DFT results

A Ga atom (neighbours O at 1.87, 1.91, 1.91 and 2.01 Å; H at 1.72 Å; nearest metal Ga at 2.86 Å; 1.72 Å from the defect) at an O vacancy holding one H (charge -1; as H on metal; the missing O was bonded to 3 Ga; nearest metals Ga at 1.8 Å, Ga at 1.9 Å, Ga at 2.4 Å, Ga at 3.3 Å and Ga at 3.6 Å) in a-Ga2O3 was studied in LAK ΔSCF on r2SCAN geometries (remark: not checked against measurements; a learned potential made the glass; metals trap two of the electrons, and in HSE06 such forms are almost never as stable as charge +1; without the cell's charged background, about 0.2 eV higher per unit of positive charge), where its Ga 2p binding energy relative to the average for gallium in the defect-free film equals 0.39 eV.

A Ga atom (with a share of the trapped electrons; neighbours O at 1.93, 2.03, 2.03 and 2.07 Å; nearest metal Ga at 2.60 Å; 1.21 Å from the defect) at an O vacancy holding one H (charge -1; as H on metal; the missing O was bonded to 1 In, 1 Ga and 2 Zn; nearest metals Ga at 1.2 Å, Ga at 1.7 Å, Ga at 2.8 Å, Zn at 3.0 Å and In at 3.3 Å) in amorphous InGaZnO4 quenched at 3 K/ps was studied in r2SCAN ΔSCF (remark: not checked against measurements; a learned potential made the glass; it may ionize in a larger cell; metals trap two of the electrons, and in HSE06 such forms are almost never as stable as charge +1; without the cell's charged background, about 0.2 eV higher per unit of positive charge), where its Ga 2p binding energy relative to the average for gallium in the defect-free film equals -0.46 eV.

A Ga atom (neighbours O at 1.84, 1.85 and 1.88 Å; H at 1.54 Å; nearest metal Ga at 3.02 Å; 1.54 Å from the defect) at interstitial H (charge -1; as H on metal; nearest metals Ga at 1.5 Å, Zn at 2.5 Å, In at 2.5 Å, Ga at 3.0 Å and Zn at 3.4 Å) in amorphous indium gallium zinc oxide with an atomic ratio of In:Ga:Zn = 1:3:2 was studied in LAK ΔSCF on r2SCAN geometries (remark: not checked against measurements; a learned potential made the glass; usually not the lowest form at this charge; without the cell's charged background, about 0.2 eV higher per unit of positive charge), where its Ga 2p binding energy relative to the average for gallium in the defect-free film equals -0.74 eV.

Within r2SCAN ΔSCF, a Ga atom (neighbours O at 1.83, 1.86, 1.88 and 1.91 Å; nearest metal Ga at 2.99 Å; 3.99 Å from the defect) at an O vacancy (charge +2; the missing O was bonded to 1 In and 2 Ga; nearest metals Ga at 2.6 Å, In at 2.7 Å, Ga at 3.1 Å, Ga at 3.3 Å and Zn at 3.4 Å) in amorphous indium gallium zinc oxide with an atomic ratio of In:Ga:Zn = 1:4:1 (remark: not checked against measurements; a learned potential made the glass; includes a lasting rearrangement of the glass; without the cell's charged background, about 0.2 eV higher per unit of positive charge) is found to have a Ga 2p binding energy relative to the average for gallium in the defect-free film of 0.37 eV.

A Ga atom (with a share of the trapped electrons; neighbours O at 1.90, 1.95 and 2.02 Å; nearest metal Ga at 2.48 Å; 2.84 Å from the defect) at interstitial H (charge -1; as a hydroxyl; nearest metals Ga at 2.5 Å, Ga at 2.6 Å, Ga at 2.6 Å, Ga at 2.7 Å and Ga at 2.8 Å) in amorphous Ga-Zn oxide (Ga:Zn = 5:1) was studied in LAK ΔSCF on r2SCAN geometries (remark: not checked against measurements; a learned potential made the glass; metals trap two of the electrons, and in HSE06 such forms are almost never as stable as charge +1; without the cell's charged background, about 0.2 eV higher per unit of positive charge), where its Ga 2p binding energy relative to the average for gallium in the defect-free film equals -0.59 eV.